[rSCAN] AlB2-type YB2 (P6/mmm), -0.75% uniaxial strain along [1-100]: D(E) averaged from about 0.2 eV below to about 0.2 eV above E_F = 0.286 states/eV per atom, mean Fermi velocity ⟨v_F⟩ = 6.571 10⁵ m/s, strain-induced change in total energy = 0.809 meV atom⁻¹, uniaxial stress (tension positive) = -2.743 GPa
[WC] CoFe intermetallic (C2/m), +4.5% axial strain in the [010] direction: D(E) averaged from about 0.2 eV below to about 0.2 eV above E_F = 0.908 states/eV per atom, spin polarization near the Fermi level = -66.09 %, largest atomic spin magnetic moment = 2.633 Bohr magnetons [experiment: unstrained CoFe (Pm-3m): ordered moment 2.9 μB (for Fe)]
[DFT-PBEsol] silver lead silicide (AgPbSi) (P6₃/mmc) (remark: doubtful): D(E) averaged from about 0.2 eV below to about 0.2 eV above E_F = 0.374 states/eV per atom
[DFT-PBEsol] VSSe, sheet, on the lattice of MoSSe: D(E) averaged from about 0.2 eV below to about 0.2 eV above E_F = 0.472 states/eV per atom, spin polarization near the Fermi level = -2.01 %, largest atomic spin magnetic moment = 0.773 Bohr magnetons
[DFT-r2SCAN] AgAuSn8 (C222): D(E) averaged from about 0.2 eV below to about 0.2 eV above E_F = 0.424 states/eV per atom
[DFT-PBEsol] AgIn₄AuSn₄ intermetallic (C2): D(E) averaged from about 0.2 eV below to about 0.2 eV above E_F = 0.425 states/eV per atom
[DFT-PBE] Co2CuAl3 (C2/m), -1.2% biaxial strain in the (001) plane: D(E) averaged from about 0.2 eV below to about 0.2 eV above E_F = 0.608 states/eV per atom, spin polarization near the Fermi level = -27.10 %, largest atomic spin magnetic moment = 0.562 Bohr magnetons, strain-induced change in total energy = 3.104 meV atom⁻¹, average of the two in-plane principal stresses (tension taken as positive) = -3.240 GPa
[DFT-PBE] AgCuAu₂ intermetallic (P4/mmm), at the lattice parameters of AgCuZn₂: D(E) averaged from about 0.2 eV below to about 0.2 eV above E_F = 0.269 states/eV per atom, mean Fermi velocity ⟨v_F⟩ = 11.87 10⁵ m/s
[DFT-PBE] TaWMo2C4 (P-6m2): D(E) averaged from about 0.2 eV below to about 0.2 eV above E_F = 0.296 states/eV per atom
[rev-vdW-DF2] vanadium(III) oxychloride (VOCl) (Pmmn), (001)-plane biaxial strain: -2.4%, cell clamped out of plane: D(E) averaged from about 0.2 eV below to about 0.2 eV above E_F = 0.828 states/eV per atom, spin polarization near the Fermi level = 100 %, largest atomic spin magnetic moment = 1.865 Bohr magnetons, strain-induced change in total energy = 12.42 meV atom⁻¹, average of the two in-plane principal stresses (tension taken as positive) = -4.972 GPa [experiment: unstrained VOCl (orthorhombic, Pmmn): ordered moment 1.48 μB (for V, 4 K)]
[DFT-r2SCAN] MoNbSe₃Te (P3m1): D(E) averaged from about 0.2 eV below to about 0.2 eV above E_F = 0.494 states/eV per atom
[DFT-r2SCAN] TaSiAs (P4/nmm): D(E) averaged from about 0.2 eV below to about 0.2 eV above E_F = 0.240 states/eV per atom